{"compound": "orthorhombic Sr₃P₄", "space_group": "Fdd2", "system": "(010) slab, thickness t = 12.9 Å", "method": "DFT (PBEsol)", "ionization energy [eV]": 3.31}
{"compound": "rhombohedral BiSbTe₃", "space_group": "R3m", "system": "freestanding sheet, 1L", "method": "optB86b-vdW", "ionization energy [eV]": 5.24}
{"compound": "rock-salt lead monoselenide", "space_group": "Fm3̄m", "system": "(110) slab, thickness t = 8.6 Å", "method": "HSEsol", "ionization energy [eV]": 5.12}
{"compound": "trigonal InGaAlAs₃", "space_group": "P3m1", "system": "(112̄0) slab, thickness t = 4.2 Å", "method": "DFT (PBE)", "ionization energy [eV]": 5.32}
{"compound": "rhombohedral Li₂NbBiO₆", "space_group": "R3̄", "system": "(112̄0) slab, thickness t = 10.4 Å", "method": "DFT (PBEsol)", "ionization energy [eV]": 7.17}
{"compound": "B1 aluminium nitride", "system": "(001) slab, thickness t = 6.1 Å", "method": "r2SCAN meta-GGA", "ionization energy [eV]": 5.01, "measured": "AlN (P63mc): ionisation energy 9.5 eV (air-exposed epitaxial film, unchanged after sputter and anneal, synchrotron ARUPS)"}
{"compound": "tetragonal Sr₂TiSnO₆", "space_group": "P4/mbm", "system": "(100) slab, thickness t = 11.3 Å", "method": "DFT (PBE)", "ionization energy [eV]": 6.19}
{"compound": "chalcopyrite-type zinc tin antimonide", "system": "(110) slab, thickness t = 4.4 Å", "method": "r²SCAN+rVV10", "ionization energy [eV]": 4.97}
{"compound": "cubic cesium silicofluoride", "space_group": "Fm3̄m", "system": "(110) slab, thickness t = 12.5 Å", "method": "DFT (PBE)", "ionization energy [eV]": 7.71}
{"compound": "trigonal Cd₃S₂Se", "space_group": "P3m1", "system": "(112̄0) slab, thickness t = 4.3 Å", "method": "DFT-LDA", "ionization energy [eV]": 6.12}
{"compound": "monoclinic yttrium orthotantalate", "space_group": "P2₁", "system": "(100) slab, thickness t = 15.5 Å", "method": "RPBE", "ionization energy [eV]": 6.40}
{"compound": "rhombohedral Ga₂TeSe", "space_group": "R3m", "system": "freestanding sheet, 1L", "method": "r²SCAN+D3(BJ)", "remark": "doubtful", "ionization energy [eV]": 5.30}
{"compound": "monoclinic Li₃Al₂GaO₆", "space_group": "C2/m", "system": "(010) slab, thickness t = 12.8 Å", "method": "DFT (PBE)", "ionization energy [eV]": 5.96}
{"compound": "BiInSe3", "space_group": "R3m", "system": "sheet, 2 layers", "method": "DFT-LDA", "remark": "doubtful", "ionization energy [eV]": 5.55}
{"compound": "BiSbI₃Br₃", "system": "freestanding sheet", "method": "DFT (PBE)", "remark": "doubtful", "ionization energy [eV]": 6.59}
{"compound": "BiSb₃S₃Te₃", "system": "freestanding sheet", "method": "PBEsol+D3", "remark": "doubtful", "ionization energy [eV]": 5.04}
{"compound": "cubic mercury(II) telluride", "space_group": "F4̄3m", "system": "(110) slab, thickness t = 14.1 Å", "method": "HSE06 hybrid DFT", "ionization energy [eV]": 5.35, "measured": "HgTe (F-43m): ionisation energy 5.5 eV (photoelectric threshold)"}
{"compound": "monoclinic magnesium titanium trioxide", "space_group": "C2/m", "system": "(100) slab, thickness t = 12.7 Å", "method": "PBE+U", "ionization energy [eV]": 7.32}
{"compound": "stishovite (SiO2)", "space_group": "P42/mnm", "system": "(001) surface, 5.3 Å film", "method": "r²SCAN+D3(BJ)", "ionization energy [eV]": 8.28, "measured": "SiO2 (amorphous): ionisation energy 9.4 eV"}
{"compound": "orthorhombic MgSiN2", "space_group": "Pna21", "system": "(010) surface, 9.7 Å film", "method": "PBE0@PBE", "ionization energy [eV]": 6.81}
{"compound": "theta-Al2O3", "space_group": "C2/m", "system": "(100) surface, 5.8 Å film", "method": "rev-vdW-DF2", "ionization energy [eV]": 7.12}
{"compound": "orthorhombic dicalcium lead tetraoxide", "space_group": "Pbam", "system": "(010) slab, thickness t = 9.7 Å", "method": "r2SCAN meta-GGA", "ionization energy [eV]": 5.32}
{"compound": "zinc-blende boron monophosphide", "system": "(110) slab, thickness t = 11.3 Å", "method": "DFT (PBE)", "ionization energy [eV]": 5.55}
{"compound": "Zn2SeTe", "space_group": "P3m1", "system": "(11-20) surface, 8.4 Å film", "method": "DFT (PBE)", "ionization energy [eV]": 5.54}